Simulation summary

β-W-type Nb3In was studied in DFT (r2SCAN), where its density of states within about 0.2 eV of the Fermi level equals 1.372 states/eV per atom.
TiVC2 [P-4m2] was studied in WC, where its density of states within about 0.2 eV of the Fermi level equals 0.486 states/eV per atom and its mean Fermi velocity equals 3.796 10⁵ m/s.
MAX-phase Ti2CGe (+1.5% strain applied along the [0001] axis) was studied in DFT (r2SCAN) (remark: doubtful), where its density of states within about 0.2 eV of the Fermi level equals 0.393 states/eV per atom.
Within DFT (PBE), VF2 [Fm-3m] is found to have a density of states within about 0.2 eV of the Fermi level of 0.713 states/eV per atom, a mean Fermi velocity of 1.768 10⁵ m/s, a spin polarisation near the Fermi level of 100 % and a largest spin moment on one atom of 2.739 μB.
Within WC, ZrTe [P-6m2] (remark: doubtful) is found to have a density of states within about 0.2 eV of the Fermi level of 0.170 states/eV per atom.
Within DFT (PBEsol), YSi2 [R-3m] is found to have a density of states within about 0.2 eV of the Fermi level of 0.427 states/eV per atom, a mean Fermi velocity of 5.573 10⁵ m/s, a Drude plasma energy (mean over directions) of 4.379 eV, a Drude plasma energy (along c) of 3.348 eV, a resistivity times mean free path, ρλ (mean over directions) of 15.53 10⁻¹⁶ Ω m² and a resistivity times mean free path, ρλ (in the basal plane) of 13.17 10⁻¹⁶ Ω m².
D022 TaAl3 [I4/mmm] (under an applied pressure of 9 GPa) was studied in DFT (PBE), where its density of states within about 0.2 eV of the Fermi level equals 0.146 states/eV per atom.
Within vdW-DF-cx, Ti2NbRu3 [P4/mmm] is found to have a density of states within about 0.2 eV of the Fermi level of 0.550 states/eV per atom.
PdF3 [R-3c] was studied in DFT (PBEsol), where its density of states within about 0.2 eV of the Fermi level equals 0.701 states/eV per atom.
Within optB88-vdW, ScSe [P6_3/mmc] is found to have a density of states within about 0.2 eV of the Fermi level of 0.672 states/eV per atom and a mean Fermi velocity of 3.610 10⁵ m/s.
Within LDA (VWN), ScNi [Pm-3m] (at 8 GPa) is found to have a density of states within about 0.2 eV of the Fermi level of 0.613 states/eV per atom and a mean Fermi velocity of 6.322 10⁵ m/s.
B19 WIr [Pmma] was studied in DFT (r2SCAN), where its density of states within about 0.2 eV of the Fermi level equals 0.590 states/eV per atom and its mean Fermi velocity equals 6.062 10⁵ m/s.
Within DFT (LDA), C15 ZrMo2 (under an applied pressure of 10 GPa) is found to have a density of states within about 0.2 eV of the Fermi level of 0.525 states/eV per atom.
Within rSCAN, BiGaN2 [P-4m2] is found to have a density of states within about 0.2 eV of the Fermi level of 0.162 states/eV per atom and a mean Fermi velocity of 3.683 10⁵ m/s.
Within DFT (LDA), AgSn [I4_1/amd] is found to have a density of states within about 0.2 eV of the Fermi level of 0.341 states/eV per atom and a mean Fermi velocity of 10.80 10⁵ m/s.
Within DFT (r2SCAN), RuNbN2 [P-3m1] is found to have a density of states within about 0.2 eV of the Fermi level of 0.552 states/eV per atom.
B32 LiZn (+5.4% shear deformation between [001] and [110]) was studied in DFT (PBEsol), where its density of states within about 0.2 eV of the Fermi level equals 0.305 states/eV per atom, its mean Fermi velocity equals 10.05 10⁵ m/s, its Drude plasma energy (mean over directions) equals 7.965 eV, its resistivity times mean free path, ρλ (mean over directions) equals 8.292 10⁻¹⁶ Ω m², its energy relative to the unstrained cell equals 6.481 meV/atom and its shear stress equals 2.824 GPa.
Within r²SCAN+SOC, WRu2In [Fm-3m] is found to have a density of states within about 0.2 eV of the Fermi level of 1.184 states/eV per atom and a mean Fermi velocity of 1.840 10⁵ m/s.
Within GFN1-xTB (tight binding), diamond-cubic Ge [Fd-3m] (-1.5% biaxial strain in the (001) plane) is found to have a density of states within about 0.2 eV of the Fermi level of 0.034 states/eV per atom, an energy relative to the unstrained cell of 3.823 meV/atom and a mean in-plane stress, positive in tension of -1.641 GPa.
ZrTi2TaN4 [P4mm] was studied in DFT (PBEsol), where its density of states within about 0.2 eV of the Fermi level equals 0.397 states/eV per atom, its shear modulus (Hill average) equals 168.2 GPa, its Young's modulus (Hill average) equals 424.2 GPa, its elastic constant C11 equals 511.3 GPa, its elastic constant C12 equals 263.9 GPa and its elastic constant C13 equals 128.9 GPa.
Within DFT (r2SCAN), Ru2RhAg [P3m1] is found to have a density of states within about 0.2 eV of the Fermi level of 0.997 states/eV per atom, a mean Fermi velocity of 4.327 10⁵ m/s, a shear modulus (Hill average) of 96.62 GPa, a Young's modulus (Hill average) of 253.5 GPa, an elastic constant C11 of 443.8 GPa and an elastic constant C12 of 178.3 GPa.
Ru3Pt [P-6m2] was studied in DFT (PBEsol), where its density of states within about 0.2 eV of the Fermi level equals 0.800 states/eV per atom, its mean Fermi velocity equals 5.078 10⁵ m/s, its Drude plasma energy (mean over directions) equals 6.809 eV, its Drude plasma energy (in the basal plane) equals 7.546 eV, its Drude plasma energy (along c) equals 5.022 eV and its resistivity times mean free path, ρλ (mean over directions) equals 6.290 10⁻¹⁶ Ω m².
fluorite-type CoSi2 [Fm-3m] (at 15 GPa) was studied in DFT (PBE), where its density of states within about 0.2 eV of the Fermi level equals 0.321 states/eV per atom and its mean Fermi velocity equals 7.770 10⁵ m/s.
fcc Ir [Fm-3m] was studied in vdW-DF2, where its density of states within about 0.2 eV of the Fermi level equals 1.150 states/eV per atom, its mean Fermi velocity equals 6.683 10⁵ m/s, its shear modulus (Hill average) equals 149.7 GPa, its Young's modulus (Hill average) equals 377.3 GPa, its elastic constant C11 equals 406.1 GPa and its elastic constant C12 equals 190.0 GPa. When it is measured, the shear modulus is 214 GPa, the Young's modulus is 524 GPa (bulk value), the C11 is 580 GPa (single crystal, 300 K) and the C12 is 242 GPa (single crystal, 300 K).